Calculated properties

Within DFT-r2SCAN, hexagonal Ba3GaN3(20-21) surface (P6_3/m, No. 176) is found to have a surface energy of 0.53 J/m^2. The (02-21) surface of Cs2InGaF6 (R3) was studied in r2SCAN+rVV10 (remark: perhaps lowered by a distortion), where its surface energy equals 0.35 J/m^2. Within r2SCAN+rVV10, monoclinic AlGaTe3(130) surface (Cc, No. 9) is found to have a surface energy of 0.51 J/m^2. orthorhombic B4TiW2(111) surface (Pmma, No. 51) was studied in DFT-r2SCAN, where its surface energy equals 2.69 J/m^2. marcasite NaO2(010) surface was studied in DFT-r2SCAN, where its surface energy equals 0.35 J/m^2. tetragonal Au6InPd(114) surface (I4/mmm, No. 139) was studied in DFT-r2SCAN, where its surface energy equals 0.91 J/m^2. Within DFT-r2SCAN, the (103) surface of Mn3FeZnAl3 (P4mm) is found to have a surface energy of 1.67 J/m^2. orthorhombic AsCo3GaSiTa3(001) surface (C222_1, No. 20) (no spin) was studied in DFT-r2SCAN, where its surface energy equals 2.92 J/m^2. The (20-1) surface of La4Ga2O9 (P21/c) was studied in DFT-r2SCAN, where its surface energy equals 1.02 J/m^2. The (011) surface of CaLaSiO3N (Pnma) was studied in DFT-r2SCAN, where its surface energy equals 1.29 J/m^2. orthorhombic Cr3O5(023) surface (Cmcm, No. 63) was studied in DFT-r2SCAN, where its surface energy equals 1.22 J/m^2. rhombohedral AgAl2CGa(0001) surface (R-3m, No. 166) was studied in DFT-r2SCAN, where its surface energy equals 0.82 J/m^2. Within r2SCAN+rVV10, monoclinic F7Ge2NbO(10-2) surface (P2_1, No. 4) is found to have a surface energy of 0.22 J/m^2. Within r2SCAN+rVV10, monoclinic BaMg4Mn2Pd4Rh3Sr(001) surface (Cm, No. 8) is found to have a surface energy of 0.30 J/m^2. monoclinic HgMoO4(110) surface (C2/c, No. 15) was studied in r2SCAN+U, where its surface energy equals 0.45 J/m^2. Within DFT-r2SCAN, orthorhombic AlFeRu2Sc2(111) surface (Cmcm, No. 63) is found to have a surface energy of 2.08 J/m^2. tetragonal Co2NiTi(111) surface (P4/mmm, No. 123) was studied in DFT-r2SCAN, where its surface energy equals 2.46 J/m^2. tetragonal Nb3Re5Ta2(105) surface (P4/mmm, No. 123) was studied in DFT-r2SCAN, where its surface energy equals 3.27 J/m^2. triclinic AlAs9Cd5GdSb3Sn5(011) surface (P1, No. 1) was studied in DFT-r2SCAN, where its surface energy equals 0.53 J/m^2. The (10-14) surface of VSb2I2 (R-3m) was studied in r2SCAN+rVV10, where its surface energy equals 0.50 J/m^2. brannerite-type O6V2Zn(111) surface was studied in DFT-r2SCAN, where its surface energy equals 0.66 J/m^2. Within DFT-r2SCAN, monoclinic LiMo3N2O2(101) surface (P2_1/m, No. 11) (remark: perhaps lowered by a distortion) is found to have a surface energy of 2.22 J/m^2. Within DFT-r2SCAN, cubic Zn4Zr(110) surface (Fm-3m, No. 225) is found to have a surface energy of 1.50 J/m^2. Within DFT-r2SCAN, tetragonal CaNi8Zn4(101) surface (I4/mmm, No. 139) (no spin) is found to have a surface energy of 1.68 J/m^2. The (100) surface of Sr2GaTaO6 (I4/m) was studied in DFT-r2SCAN, where its surface energy equals 1.43 J/m^2. Within r2SCAN+rVV10, the (111) surface of Hf3SiO8 (P-43m) is found to have a surface energy of 1.73 J/m^2. Within r2SCAN+rVV10, the (100) surface of Os2SbP7 (P1) is found to have a surface energy of 0.97 J/m^2. The (210) surface of Ag3VO4 (P-43n) was studied in DFT-r2SCAN (remark: may be polar), where its surface energy equals 0.63 J/m^2. The (100) surface of Sc3Ni (Pnma) (no spin) was studied in DFT-r2SCAN, where its surface energy equals 1.35 J/m^2. hexagonal MoN2Zn(0001) surface (P6_3/mmc, No. 194) was studied in DFT-r2SCAN, where its surface energy equals 1.58 J/m^2. The (001) surface of OsPt3Si2 (P-4m2) was studied in DFT-r2SCAN, where its surface energy equals 1.97 J/m^2. tetragonal CaO3Ti(112) surface was studied in r2SCAN+rVV10, where its surface energy equals 1.40 J/m^2.